First-principles data

Q: What does r2SCAN+rVV10 give for the band of the Si-O stretch of O bonded to Hf and Si (mixed with the Hf-O stretch of O bonded to Hf and Si; one mode per cell) at the reacting site before the step O-HfCl3* + iPrOH → O-HfCl2(OiPr)* + HCl (earlier: HfCl4 binds at O-H and loses Cl as HCl) on (101) surface of α-cristobalite SiO$_2$ with 4.9 Q³ silanols/nm² (1.6 nm² cell)?
A: The average length of the stretching bonds is 1.620 Å, the Cartesian harmonic force constant k coupling the two atoms along their bond is 23.5 eV/Å² and the relative contribution of the named vibration to the band is 53 %.

Task: estimate the r2SCAN+rVV10 result for the band of the N-N stretch of NH2 bonded to Mo and N (mixed with the skeletal bend at Mo bonded to 10 Mo and N; one mode per cell) at the reacting site after the step N2H4 → NHNH2* + H* (N2H4 dissociates at a bond to H) on Mo(110) with no preadsorbed species (1.1 nm² cell) (remark: the product may have lower forms).
Answer: average length of the stretching bonds 1.452 Å, Cartesian harmonic force constant k coupling the two atoms along their bond 16.4 eV/Å² and relative contribution of the named vibration to the band 70 %

Task: estimate the rev-vdW-DF2 result for the band of the O-H stretch of hydrogen-bonded OH bonded to Si (4 modes per cell) at the reacting site before the step O-H* + Hf(NMe2)4 → O-Hf(NMe2)3* + HNMe2 on β-Si$_3$N$_4$(0001) (OH: 6.0 nm⁻², NH: 6.0 nm⁻²) (1.5 nm² cell).
Answer: average length of the stretching bonds 0.984 Å

Task: estimate the DFT (PBEsol) result for the band of the symmetric Ru-N stretch of N bonded to two C and two Ru (mixed with the motion of the slab's own bonds; one mode per cell) at the reacting site before the step SiMe3* → SiMe2* + Me* (earlier: SiMe3(NMe2) dissociates at its bond to NMe2) on Ru(0001) with no preadsorbed species (1.0 nm² cell).
Answer: average length of the stretching bonds 2.130 Å

Q: What does rev-vdW-DF2 give for the band of the Si-H stretch of SiH2 bonded to N and O (the higher in wavenumber of 2 such; one mode per cell) at the reacting site before the step O-H* + O-SiH2(NHtBu)* → (O)2SiH2* + tBuNH2 (earlier: SiH2(NHtBu)2 binds at O-H and loses NHtBu as tBuNH2) on amorphous InGaZnO4 with 6.9 OH per nm² (1.2 nm² cell) (remark: one small patch, and a learned potential made the glass)?
A: The average length of the stretching bonds is 1.487 Å.

Task: estimate the DFT (PBEsol) result for the band of the Mo-O stretch of O bonded to Mo and Zn (one mode per cell) at the reacting site after the step MoO2Cl2 → MoO2Cl* + Cl* on adsorbate-free wurtzite ZnO(10$\bar{1}$0) (1.3 nm² cell) (remark: the product may have lower forms).
Answer: average length of the stretching bonds 1.752 Å

Q: What does r2SCAN+rVV10 give for the band of the Si-H stretch of SiH bonded to three Si (the higher in wavenumber of 2 such; 2 modes per cell) at the reacting site after the step Si-H* + Mo(NtBu)2(NMe2)2 → Si-Mo(NtBu)2(NMe2)* + HNMe2 on (2×1)-reconstructed Si(100) surface with each dimer atom capped by a single H (1.2 nm² cell) (remark: the product may have lower forms)?
A: The average length of the stretching bonds is 1.489 Å and the Cartesian harmonic force constant k coupling the two atoms along their bond is 16.3 eV/Å².

Task: estimate the rev-vdW-DF2 result for the band of the Si-Si stretch of SiH2 bonded to C and Si (mixed with the motion of the slab's own bonds; one mode per cell) at the reacting site after the step SiH3CH3(g) → SiH2CH3* + H* (at the two atoms of one dimer (bare Si and bare Si)) on clean Si$_{0.5}$Ge$_{0.5}$(001)-2×1 (2.5 nm² cell) (remark: the product may have lower forms).
Answer: average length of the stretching bonds 2.348 Å

Q: What does r2SCAN+rVV10 give for the band of the Mo-O stretch of O bonded to Mo (one mode per cell) at the reacting site after the step MoO2Cl2 → MoO2Cl* + Cl* on bare (101) facet of anatase-phase TiO$_2$ (1.2 nm² cell) (remark: the product may have lower forms)?
A: The average length of the stretching bonds is 1.667 Å and the Cartesian harmonic force constant k coupling the two atoms along their bond is 52.8 eV/Å².

Q: What does r2SCAN+rVV10 give for the band of the antisymmetric N-C stretch of CH3 bonded to N (mixed with the rock of CH3 bonded to N; the higher in wavenumber of 2 such; one mode per cell) at the reacting site after the step SiMe3(NMe2) → SiMe3* + NMe2* on W(110) with no preadsorbed species (1.1 nm² cell) (remark: the product may have lower forms)?
A: The average length of the stretching bonds is 1.473 Å, the Cartesian harmonic force constant k coupling the two atoms along their bond is 17.1 eV/Å² and the relative contribution of the named vibration to the band is 49 %.

Task: estimate the rev-vdW-DF2 result for the band of the Mo-Cl stretch of Cl bonded to Mo (mixed with the skeletal bend at Hf bonded to N and six O; one mode per cell) at the reacting site after the step N-H* + MoO2Cl2 → N-MoO2Cl* + HCl on aminated monoclinic-phase HfO$_2$(001) surface with 3.8 nm⁻² bridging NH$_2$ plus 3.8 nm⁻² bridging OH (1.1 nm² cell) (remark: the product may have lower forms).
Answer: average length of the stretching bonds 2.359 Å

Task: estimate the rev-vdW-DF2 result for the band of the antisymmetric Si-C stretch of CH3 bonded to Si (mixed with the rock of CH3 bonded to Si; N-Si stretch of Si bonded to three C and N; the higher in wavenumber of 2 such; one mode per cell) at the reacting site after the step SiMe3Cl → SiMe3* + Cl* on bare TiN(100) (1.2 nm² cell) (remark: the product may have lower forms).
Answer: average length of the stretching bonds 1.895 Å

Task: estimate the DFT (PBEsol) result for the band of the O-H stretch of OH bonded to two Zr (one mode per cell) at the reacting site after the step O-H* + MoO2Cl2 → O-MoO2Cl* + HCl on OH-terminated monoclinic ZrO$_2$(001) (7.5 bridging OH nm⁻²) (1.1 nm² cell) (remark: the product may have lower forms).
Answer: average length of the stretching bonds 0.971 Å

Q: What does DFT (PBEsol) give for the band of the C-C stretch of CH bonded to two C and Hf (mixed with the bend of CH bonded to two C and Hf; C-C stretch of CH3 bonded to C; the 4th highest in wavenumber of 4 such; one mode per cell) at the reacting site after the step O-H* + Hf(MeCp)2Me(OMe) → O-Hf(MeCp)2(OMe)* + CH4 on hydroxylated α-Al$_2$O$_3$(0001) surface with 15.3 bridging OH groups per nm² (1.4 nm² cell) (remark: the product may have lower forms)?
A: The average length of the stretching bonds is 1.416 Å.

Q: What does DFT (PBEsol) give for the band of the Al-N stretch of N bonded to Al and two C (one mode per cell) at the reacting site after the step Hf(NMe2)4 → Hf(NMe2)3* + NMe2* on bare AlN(10$\bar{1}$0) (0.9 nm² cell) (remark: the product may have lower forms)?
A: The average length of the stretching bonds is 1.893 Å.

Q: What does r2SCAN+rVV10 give for the band of the Mo-O stretch of O bonded to Mo (one mode per cell) at the reacting site after the step MoO2Cl2 → MoO2Cl* + Cl* on bare GaN(10-10) (1.0 nm² cell) (remark: the product may have lower forms)?
A: The average length of the stretching bonds is 1.665 Å and the Cartesian harmonic force constant k coupling the two atoms along their bond is 52.6 eV/Å².